DFT results

HSE06@PBE run on SrPbAsI (No. 25) finished: calculated bandgap = 0.65 eV